DFT results

rVV10 predicts that monoclinic HfSe$_{3}$ (hafnium triselenide) [P2$_{1}$/m] ((001) plane strained biaxially by -0.5%) has a ΔE vs. the undeformed cell of 0.507 meV per atom and a mean biaxial stress (tension positive) of -0.610 GPa. DFT-HSE06 gives monoclinic CuRhTe$_{4}$ [P2/m] (-1.6% [100] uniaxial strain) a calculated band-gap energy of 0.00 eV. TM predicts that trigonal SnRbSb [P3m1] has a CBM effective mass of 0.09 m_e. DFT (LDA) predicts that orthorhombic Pt$_{2}$CsFr$_{3}$H$_{4}$ [Amm2] has a volume of 24.2 A^3/atom. revM11 predicts that argutite (germanium dioxide) (+0.8% [110] uniaxial strain) has a calculated minimum vertical band gap of 9.619 eV. Experiment gives unstrained GeO2 (rutile, P42/mnm) a band gap of 4.68 eV. DFT-r2SCAN predicts that orthorhombic SnCdPAs [I2$_{1}$2$_{1}$2$_{1}$] has a hole effective mass (harmonic mean over directions) of 0.080 m_e. DFT-r2SCAN predicts that orthorhombic ordered In$_{0.5}$Ga$_{0.5}$ [Cmcm] has a density ρ of 6.844 g/cm³, a mean distance to the closest neighbouring atom of 2.968 Å, an a of 3.101 Å, a unit-cell edge length b of 16.69 Å, a c-axis lattice parameter of 3.462 Å and an average nearest-neighbor distance at the 12-coordinate Ga site of 3.072 Å. DFT-r2SCAN gives Au2ZnSiS4 [I-42m] (remark: doubtful) a hole effective mass (harmonic mean over directions) of 0.342 m_e. DFT-PBEsol gives Na2Ag2TiSe4 [C222] (remark: doubtful) an average high-frequency dielectric constant of 6.657 and a n$_{avg}$ (long-wavelength limit, mean over directions) of 2.580. GW (G₀W₀@HSE06) predicts that CdO [P63/m] has a calculated minimum vertical band gap of 1.183 eV. Experiment gives CdO (phase not stated) a smallest direct gap of 2.28 eV (100 K, thermoreflectance). DFT (LDA) predicts that FeCu3 [P4/mmm] has a formation energy per atom of 0.23 eV/atom. DFT-r2SCAN gives tetragonal Ir$_{3}$NiSc$_{4}$ [I4/mmm] a volume of 16.4 A^3/atom. DFT-HSE06 predicts that tetragonal SnPtCa [P4/nmm] has a formation energy per atom of -0.82 eV/atom. SevenNet-l3i5 (machine-learned potential) predicts that Mo2Ru3Al [Cmmm] has a volume of 14.7 A^3/atom. DFT-PBEsol gives tetragonal SnAuNi [I4/mmm] a lowest optical-branch frequency at the BZ center (negative for an imaginary mode) of 64.33 cm⁻¹. DFT-PBEsol gives Cu3PSe4 [P-43m] (-0.5% biaxial strain in the (001) plane) (remark: without LO-TO splitting) a highest Γ-point phonon frequency of 311 cm⁻¹.